## Zr2GeSiO8 in I-4, -2% biaxial strain in the (100) plane
GGA-PBE results
hole mass (harmonic mean over directions): 1.394 m_e
energy relative to the unstrained cell: 9.652 meV/atom
mean in-plane stress, positive in tension: -7.294 GPa

## alpha-berlinite (aluminum orthophosphate), +2% biaxial strain in the (0001) plane, other dimensions held
GGA-PBE results
remark: doubtful
hole mass (harmonic mean over directions): 3.943 m_e

## Zr2CaPbO6 in No. 123
GGA-PBE results
remark: doubtful
hole mass (harmonic mean over directions): 1.605 m_e

## cadmium metastannate in No. 8
DFT-LDA results
remark: doubtful: the gap is so narrow that the bands may be inverted
hole mass (harmonic mean over directions): 1.638 m_e

## anhydrite (CaSO4) in Cmcm, +1% biaxial strain in the (100) plane
optB88-vdW results
hole mass (harmonic mean over directions): 3.140 m_e
energy relative to the unstrained cell: 1.442 meV/atom
mean in-plane stress, positive in tension: 1.744 GPa

## phosphorus(III) chloride in No. 173
r2SCAN+D3(BJ) results
remark: doubtful
hole mass (harmonic mean over directions): 2.905 m_e

## Al4YN5 in No. 12
GGA-PBEsol results
hole mass (harmonic mean over directions): 0.501 m_e
shear modulus (Hill average): 128.8 GPa
Young's modulus (Hill average): 314.1 GPa
Poisson's ratio (Hill average): 0.219
longitudinal speed of sound in a polycrystal: 8.842 km/s

## wurtzite aluminium nitride
r²SCAN results
hole mass (harmonic mean over directions): 0.705 m_e

## BaSr3F8 in R-3m, +0.5% biaxial strain in the (0001) plane
GGA-PBEsol results
remark: doubtful
hole mass (harmonic mean over directions): 2.916 m_e

## ordered In0.25Ga0.75Se0.625S0.375 in No. 156, -1.6% uniaxial strain along [11-20]
PBE+D3(BJ) results
hole mass (harmonic mean over directions): 0.289 m_e
energy relative to the unstrained cell: 1.706 meV/atom
uniaxial stress, positive in tension: -1.352 GPa

## In2B3N5 in No. 42, at 1.5 GPa
rev-vdW-DF2 results
remark: doubtful
hole mass (harmonic mean over directions): 1.065 m_e

## PdCs2I6 in No. 139
r²SCAN results
remark: doubtful
hole mass (harmonic mean over directions): 0.996 m_e

## InSc4Y2N7 in No. 160
GGA-PBE results
hole mass (harmonic mean over directions): 0.649 m_e

## SnSi6C7 in No. 119, +1% biaxial strain in the (001) plane
GGA-PBE results
hole mass (harmonic mean over directions): 0.717 m_e
energy relative to the unstrained cell: 2.614 meV/atom
mean in-plane stress, positive in tension: 3.745 GPa

## Pb2SbNbO6 in No. 38, +2.4% biaxial strain in the (001) plane
GGA-PBEsol results
hole mass (harmonic mean over directions): 0.463 m_e
energy relative to the unstrained cell: 5.931 meV/atom
mean in-plane stress, positive in tension: 2.694 GPa

## anhydrous zinc sulfate in No. 216, at 3 GPa
GGA-PBEsol results
remark: doubtful
hole mass (harmonic mean over directions): 7.353 m_e